Calculated properties

ordered CaBiO2I0.25Br0.75 [Cm] by PBEsol -> average distance between I and its 22 nearest neighbours 3.726 Å, average distance between Br and its 22 nearest neighbours 3.725 Å